| Compound | Space group | Method | Remark | Result |
|---|---|---|---|---|
| Y16PdGa15O48 | P-1, triclinic | r2SCANh | the magnetic order is undecided | largest atomic magnetic moment 0.58 Bohr magnetons; magnetisation μ_0M 0.01 T |
| nickel metavanadate | Pbcn, orthorhombic | HSEsol | the magnetic order is undecided | largest atomic magnetic moment 1.70 Bohr magnetons; magnetisation μ_0M 0.21 T; energetic preference for ferromagnetism over the lowest-lying alternative ordering 0.0 meV per magnetic atom |
| Ag3(SO4)4 | P-1, triclinic | r²SCAN | the magnetic order is undecided | largest atomic magnetic moment 0.47 Bohr magnetons; magnetisation μ_0M 0.04 T; energetic preference for ferromagnetism over the lowest-lying alternative ordering -1 meV per magnetic atom |
| UTaO5 | C2/c, monoclinic | r2SCAN+U | - | largest atomic magnetic moment 0.84 Bohr magnetons; magnetisation μ_0M 0.00 T; energetic preference for ferromagnetism over the lowest-lying alternative ordering -2 meV per magnetic atom |
| GdBi17Te17Se18S | Cm, monoclinic | r2SCAN+rVV10 | the magnetic order is undecided | largest atomic magnetic moment 6.99 Bohr magnetons; magnetisation μ_0M 0.05 T; energetic preference for ferromagnetism over the lowest-lying alternative ordering 0.0 meV per magnetic atom |
| NdMnTi2O6 | P4_2/nmc, tetragonal | r²SCAN | 4f moments left out; the magnetic order is undecided | largest atomic magnetic moment 4.11 Bohr magnetons; magnetisation μ_0M 0.10 T; magnitude of the spin polarisation of the Fermi-level density of states 94 %; energetic preference for ferromagnetism over the lowest-lying alternative ordering -5 meV per magnetic atom |
| Ni5O8 | P4_332, cubic | r2SCAN+U | - | largest atomic magnetic moment 1.68 Bohr magnetons; magnetisation μ_0M 0.37 T; energetic preference for ferromagnetism over the lowest-lying alternative ordering 1.8 meV per magnetic atom |
| Rb2GdScO4 | P2/m, monoclinic | r2SCAN+rVV10 | - | largest atomic magnetic moment 6.85 Bohr magnetons; magnetisation μ_0M 0.00 T; energetic preference for ferromagnetism over the lowest-lying alternative ordering -2 meV per magnetic atom |
| Ca5As3 | P63/mcm | r2SCAN+rVV10 | the magnetic order is undecided | largest atomic magnetic moment 0.06 Bohr magnetons; magnetisation μ_0M 0.05 T; magnitude of the spin polarisation of the Fermi-level density of states 3 % |
| Li4Cr5F30 | P-1, triclinic | r2SCAN+U+rVV10 | the magnetic order is undecided | largest atomic magnetic moment 0.87 Bohr magnetons; magnetisation μ_0M 0.11 T; energetic preference for ferromagnetism over the lowest-lying alternative ordering 1 meV per magnetic atom |
| YTc3B2 | P6/mmm | r²SCAN | - | largest atomic magnetic moment 0.55 Bohr magnetons; magnetisation μ_0M 0.00 T; magnitude of the spin polarisation of the Fermi-level density of states 0.00 %; energetic preference for ferromagnetism over the lowest-lying alternative ordering -23.8 meV per magnetic atom |
| LiGdHg6Cd4Te4Se8 | P1 | r2SCAN+rVV10 | the magnetic order is undecided | largest atomic magnetic moment 7.00 Bohr magnetons; magnetisation μ_0M 0.11 T; energetic preference for ferromagnetism over the lowest-lying alternative ordering 0.0 meV per magnetic atom |
| Na2La2Mn2AlO10 | I4mm, tetragonal | r²SCAN | - | largest atomic magnetic moment 2.13 Bohr magnetons; magnetisation μ_0M 0.00 T; magnitude of the spin polarisation of the Fermi-level density of states 0.00 %; energetic preference for ferromagnetism over the lowest-lying alternative ordering -29 meV per magnetic atom |
| KNa3Ni8Co4O16 | Cmmm, orthorhombic | r2SCAN+U+rVV10 | - | largest atomic magnetic moment 1.66 Bohr magnetons; magnetisation μ_0M 0.00 T; energetic preference for ferromagnetism over the lowest-lying alternative ordering -101 meV per magnetic atom |
| ScZr2VN4 | Cmmm | r²SCAN | - | largest atomic magnetic moment 1.76 Bohr magnetons; magnetisation μ_0M 0.00 T; magnitude of the spin polarisation of the Fermi-level density of states 0.00 %; energetic preference for ferromagnetism over the lowest-lying alternative ordering -35.1 meV per magnetic atom |
| YbRh3Ge2 | Imma, orthorhombic | r²SCAN | - | largest atomic magnetic moment 0.38 Bohr magnetons; magnetisation μ_0M 0.00 T; magnitude of the spin polarisation of the Fermi-level density of states 0.00 %; energetic preference for ferromagnetism over the lowest-lying alternative ordering -13 meV per magnetic atom |
| CeSnGe | Cmcm, orthorhombic | GGA-PBEsol | the magnetic order is undecided | largest atomic magnetic moment 0.25 Bohr magnetons; magnetisation μ_0M 0.04 T; magnitude of the spin polarisation of the Fermi-level density of states 51 %; energetic preference for ferromagnetism over the lowest-lying alternative ordering 0.0 meV per magnetic atom |
| Mn2Co3As | P-3m1, trigonal | r²SCAN | - | largest atomic magnetic moment 3.30 Bohr magnetons; magnetisation μ_0M 1.66 T; magnitude of the spin polarisation of the Fermi-level density of states 100 %; energetic preference for ferromagnetism over the lowest-lying alternative ordering 90 meV per magnetic atom |
| Ti4VN5 | Immm, orthorhombic | r²SCAN | - | largest atomic magnetic moment 1.46 Bohr magnetons; magnetisation μ_0M 0.00 T; magnitude of the spin polarisation of the Fermi-level density of states 0.00 %; energetic preference for ferromagnetism over the lowest-lying alternative ordering -116 meV per magnetic atom |
| TaNi2Ru | P4/mmm, tetragonal | r²SCAN | - | largest atomic magnetic moment 0.28 Bohr magnetons; magnetisation μ_0M 0.13 T; magnitude of the spin polarisation of the Fermi-level density of states 56 %; energetic preference for ferromagnetism over the lowest-lying alternative ordering 4 meV per magnetic atom |
| NiPt2 | Pnma | r²SCAN | - | largest atomic magnetic moment 1.10 Bohr magnetons; magnetisation μ_0M 0.45 T; magnitude of the spin polarisation of the Fermi-level density of states 37 %; energetic preference for ferromagnetism over the lowest-lying alternative ordering 31 meV per magnetic atom |
| MnAl31O47F | P1, triclinic | r²SCAN | the magnetic order is undecided | largest atomic magnetic moment 4.04 Bohr magnetons; magnetisation μ_0M 0.09 T; energetic preference for ferromagnetism over the lowest-lying alternative ordering 0.0 meV per magnetic atom |
| Zr2MoAl3 | R-3m, rhombohedral | r²SCAN | the magnetic order is undecided | largest atomic magnetic moment 0.12 Bohr magnetons; magnetisation μ_0M 0.04 T; magnitude of the spin polarisation of the Fermi-level density of states 9 %; energetic preference for ferromagnetism over the lowest-lying alternative ordering 1 meV per magnetic atom |
| Mg7Fe2O9 | C2/m, monoclinic | r2SCAN+U | - | largest atomic magnetic moment 3.42 Bohr magnetons; magnetisation μ_0M 0.00 T; energetic preference for ferromagnetism over the lowest-lying alternative ordering -48 meV per magnetic atom |
| Co3Ir3Al2 | P4/mmm, tetragonal | r²SCAN | - | largest atomic magnetic moment 2.17 Bohr magnetons; magnetisation μ_0M 0.78 T; magnitude of the spin polarisation of the Fermi-level density of states 59 %; energetic preference for ferromagnetism over the lowest-lying alternative ordering 5 meV per magnetic atom |
| YMn26Co27 | Pm-3m, cubic | r²SCAN | - | largest atomic magnetic moment 3.15 Bohr magnetons; magnetisation μ_0M 1.97 T; magnitude of the spin polarisation of the Fermi-level density of states 77 %; energetic preference for ferromagnetism over the lowest-lying alternative ordering 15 meV per magnetic atom |
| Al7Ta16NbO48 | Fmm2, orthorhombic | r²SCAN | the magnetic order is undecided | largest atomic magnetic moment 0.19 Bohr magnetons; magnetisation μ_0M 0.00 T; energetic preference for ferromagnetism over the lowest-lying alternative ordering -7.4 meV per magnetic atom |
| La2EuO2 | I4/mmm | r²SCAN | - | largest atomic magnetic moment 7.45 Bohr magnetons; energetic preference for ferromagnetism over the lowest-lying alternative ordering -8 meV per magnetic atom |
| LaFe8Sc15S32 | R-3m, rhombohedral | r²SCAN | the magnetic order is undecided | largest atomic magnetic moment 3.35 Bohr magnetons; magnetisation μ_0M 0.00 T; energetic preference for ferromagnetism over the lowest-lying alternative ordering -15 meV per magnetic atom |
| Cu7Al2O10 | C2/m, monoclinic | GGA-PBEsol | the magnetic order is undecided | largest atomic magnetic moment 0.36 Bohr magnetons; magnetisation μ_0M 0.04 T; magnitude of the spin polarisation of the Fermi-level density of states 2 %; energetic preference for ferromagnetism over the lowest-lying alternative ordering -3 meV per magnetic atom |
| Fe2TcIn | Cmcm | r²SCAN | the magnetic order is undecided | largest atomic magnetic moment 2.96 Bohr magnetons; magnetisation μ_0M 1.02 T; magnitude of the spin polarisation of the Fermi-level density of states 31 %; energetic preference for ferromagnetism over the lowest-lying alternative ordering 0.0 meV per magnetic atom |
| WMn2Be | Fm-3m, cubic | GGA-PBEsol | - | largest atomic magnetic moment 1.06 Bohr magnetons; magnetisation μ_0M 0.49 T; magnitude of the spin polarisation of the Fermi-level density of states 80 %; energetic preference for ferromagnetism over the lowest-lying alternative ordering 45 meV per magnetic atom |